{"compound": "rutile vanadium dioxide", "method": "PET-OMat-S (machine-learned potential)", "remark": "doubtful: it relaxed to a cell whose proportions differ from the given one's by over 8%", "lowest optical phonon at the zone centre (negative if imaginary) [cm⁻¹]": 171.2}
{"compound": "Bi2Te2Se", "system": "sheet", "method": "HSE", "calculated band gap [eV]": 1.37}